First-principles data

compound & case & functional & remark & result \\
\hline
oxygen vacancy in amorphous InGaZnO$_4$ & site-averaged, E$_F$ at the CBM, relative to ½O$_2$ & HISS & a learned potential made the glass; not checked against measurements; some of its traps are shallow in r2SCAN, and may ionise in a larger cell & charged-state formation energy (q = 0) 3.94 eV \\
interstitial H near the interface of SiO2 on Si(001) under 1.5% biaxial compression & 0.5 Å into the amorphous SiO2 from interface 1, bonded to 1 Si at charge +1, bonded to 1 Si at charge -1, Fermi level at the VBM of Si, against H2 molecules & DFT-r2SCAN & one site in one model; a lower state of another sort isn't counted; not checked against measurements & ΔH$_f$ (q = -1) 1.72 eV \\
cyclo-C(CHCH)CHCHCHCH adsorbed on Ni(111) & - & r2SCAN+rVV10//rev-vdW-DF2 & the same calculation in rev-vdW-DF2 missed its lab check & formation energy with CH$_4$(g) and H$_2$(g) as reference states 7.14 eV \\
CoCl* on Co/Si-terminated CoSi$_2$(110) & - & RPBE//rev-vdW-DF2 & the same calculation in rev-vdW-DF2 missed its lab check & E$_f$ [reference phases: Co(s), HCl(g), H$_2$(g)] -1.41 eV \\